formula  symmetry  case  theory  γ_surf [J m-2]
LaTi2TaO8 (100) surface  I-4m2, #119  10.6 Å thick film  r2SCAN  0.3